Computed values

At the LDA level, an aluminum atom occupying a zinc lattice site in ScCo₄Zn intermetallic in F4̄3m, No. 216 (substituted fraction x = 1/4) shows an average DOS within approximately ±0.4 eV of the Fermi level of 1.322 states/eV per atom, a degree of spin polarisation around EF of -47.56 %, a M_tot per cell of 14.87 Bohr magnetons and a maximum atom-resolved spin moment of 1.006 Bohr magnetons. At the PBEsol level, a germanium atom occupying a gallium lattice site (site 2 of 2) in Ga₂Al₃BN₆ in R3, No. 146 (substituted fraction x = 1/8) shows a ΔE_sub of 2.8 eV.